LaPtCu4 (F-43m, No. 216), neutral vacancy on the Cu sublattice, pure-element reservoirs, 24-atom supercell by r2SCAN+SOC → E_f 0.5 eV
Mg3Y3IrCuZn (P3, No. 143), neutral Ir-on-Mg antisite defect, pure-element reservoirs, 27-atom supercell by HSE06 hybrid DFT (remark: doubtful: it includes the strain energy of another functional's geometry) → E_f -0.4 eV
TiRh2Ni (P4/mmm, No. 123), neutral Ni-on-Rh antisite defect, pure-element reservoirs, 32-atom supercell by DFT (PBEsol) → E_f 0.3 eV
Ba2GaAsO (P-1, No. 2), neutral Ga interstitial, pure-element reservoirs, 30-atom supercell by DFT (PBEsol) → E_f 1.3 eV
BaAgZn2 (R3m), neutral Zn-on-Ag antisite, 32-atom cell, from the pure elements by optB88-vdW (remark: doubtful: it includes the strain energy of another functional's geometry) → E_f -0.1 eV
Co2NiCu5 (Pmm2, No. 25), neutral Cu-on-Co antisite defect (site 2 of 2), pure-element reservoirs, 32-atom supercell by PET-OMat-S (machine-learned potential) → E_f 0.0 eV
LaFe3Ge2 (P63/mmc), neutral La-on-Fe antisite (7-fold site), 36-atom cell, from the pure elements by r2SCAN+rVV10 → E_f 2.4 eV
SnGeSi4 (P-3m1, No. 164), neutral Si-on-Sn antisite defect, pure-element reservoirs, 36-atom supercell by vdW-DF3-opt1 (remark: doubtful: it includes the strain energy of another functional's geometry) → E_f -0.5 eV
CaZnIn (P31m, No. 157), neutral vacancy on the In sublattice (next to 6 Ca and 3 Zn), pure-element reservoirs, 27-atom supercell by DFT-LDA (remark: doubtful: it includes the strain energy of another functional's geometry) → E_f 1.3 eV
YPdAs (P31m), neutral Y vacancy, 27-atom cell, from the pure elements by r2SCAN meta-GGA → E_f 3.9 eV
BaPd2Cu3 (P6/mmm, No. 191), neutral Ba interstitial, pure-element reservoirs, 36-atom supercell by MACE-MPA-0 (machine-learned potential) → E_f 2.6 eV
Ti2Al (P-62m, No. 189), neutral vacancy on the Ti sublattice (next to 6 Al and 6 Ti), in the aluminum-rich limit, using a cell of 36 atoms by SG4 (remark: doubtful: it includes the strain energy of another functional's geometry) → E_f 2.6 eV
VMo2 (I4/mmm, No. 139), neutral C in an interstitial position, in the molybdenum-rich limit, using a cell of 27 atoms by r2SCAN+SOC (remark: doubtful: it includes the strain energy of another functional's geometry) → E_f 0.2 eV
HfZrN2O (I4mm, No. 107), neutral H in an interstitial position, pure-element reservoirs, 25-atom supercell by MACE-MPA-0 (machine-learned potential) → E_f 0.7 eV
Sc5AsSe4 (Immm, No. 71), neutral Se-on-Sc antisite defect (site 2 of 3), pure-element reservoirs, 30-atom supercell by BEEF-vdW (remark: doubtful: it includes the strain energy of another functional's geometry) → E_f 2.0 eV
RuNiAl12 (Amm2, No. 38), neutral vacancy on the Al sublattice (next to 9 Al, 1 Ni and 1 Ru), pure-element reservoirs, 28-atom supercell by PET-OMAD-S (machine-learned potential) (remark: doubtful: a label or description may not fit the structure that was computed) → E_f -0.1 eV
SrCaMgPAs (Cmc2_1, No. 36), neutral Sr-on-Ca antisite defect, pure-element reservoirs, 60-atom supercell by DFT (PBEsol) → E_f 0.2 eV
Sr4Zn2AlSi5 (P-6m2, No. 187), neutral Sr interstitial, pure-element reservoirs, 36-atom supercell by r2SCAN+D4 → E_f 2.5 eV
La2CuGa4Al3 (P-4m2, No. 115), neutral vacancy on the Al sublattice (5-fold site), pure-element reservoirs, 30-atom supercell by N12 (remark: doubtful: it includes the strain energy of another functional's geometry) → E_f 0.6 eV
YSc3Al4N8 (Cm, No. 8), neutral vacancy on the Sc sublattice (site 2 of 3), pure-element reservoirs, 64-atom supercell by DFT (PBEsol) → E_f 8.4 eV
TaNbP2 (Pc), neutral Nb vacancy (site 2 of 2), 32-atom cell, from the pure elements by MACE-MPA-0 (machine-learned potential) → E_f 3.1 eV
GaAl2AsSb2 (Cm), neutral Al vacancy (next to 1 As and 3 Sb), 36-atom cell, from the pure elements by HSE06 hybrid DFT (remark: doubtful: it includes the strain energy of another functional's geometry) → E_f 3.6 eV
ordered Hg0.25Zn0.75S (R3m, No. 160), neutral vacancy on the S sublattice (site 4 of 8), pure-element reservoirs, 48-atom supercell by PET-OMat-S (machine-learned potential) → E_f 3.7 eV
ordered InSe0.75S0.25 (R3m, No. 160), neutral In-on-Se antisite defect (site 1 of 3), pure-element reservoirs, 32-atom supercell by rVV10 (remark: doubtful) → E_f 2.3 eV
Rb2KAg3Sb2 (R-3m, No. 166), neutral Rb-on-K antisite defect, pure-element reservoirs, 32-atom supercell by PET-OMat-S (machine-learned potential) → E_f -0.1 eV
Ca2Pd4CuAs3 (P-4m2, No. 115), neutral Ca-on-Pd antisite defect (site 2 of 3), pure-element reservoirs, 30-atom supercell by r2SCAN meta-GGA → E_f -0.6 eV
ordered CuGa0.75Al0.25Se2 (P1, No. 1), neutral vacancy on the Se sublattice (site 4 of 8), pure-element reservoirs, 32-atom supercell by PET-OMat-S (machine-learned potential) → E_f 2.7 eV
ordered In0.125Al0.875P0.125As0.875 (Cm, No. 8), neutral H in an interstitial position, pure-element reservoirs, 32-atom supercell by PET-MAD-S 1.6+D3(BJ) (machine-learned potential) → E_f 1.1 eV
Au4Ag4Sn (I4/mmm, No. 139), neutral vacancy on the Ag sublattice, pure-element reservoirs, 27-atom supercell by MS-B86bl (remark: doubtful: it includes the strain energy of another functional's geometry) → E_f 0.7 eV
AgAl2Te4 (P-42m, No. 111), neutral N in an interstitial position, pure-element reservoirs, 28-atom supercell by PET-OMAD-S (machine-learned potential) → E_f 0.7 eV
Ga3P2As (P6_3mc, No. 186), neutral vacancy on the P sublattice (site 1 of 2), pure-element reservoirs, 36-atom supercell by mBEEF (remark: doubtful: it includes the strain energy of another functional's geometry) → E_f 3.9 eV
Ca2ScPt4Si3 (C222, No. 21), neutral vacancy on the Ca sublattice, pure-element reservoirs, 30-atom supercell by MACE-MPA-0 (machine-learned potential) → E_f 2.9 eV